Calculated properties

According to rev-vdW-DF2, the band of the Si-O stretch of O bonded to Hf and Si (mixed with the Hf-O stretch of O bonded to Hf and Si; one mode per cell) at the reacting site after the step O-H* + HfCl4 → O-HfCl3* + HCl on α-cristobalite SiO2(101) with 2.4 OSiMe3 and 2.4 OH per nm² (1.6 nm² cell) (remark: one of several forms of this termination; the product may have lower forms) has a bond length averaged over the stretching bonds of 1.644 angstrom.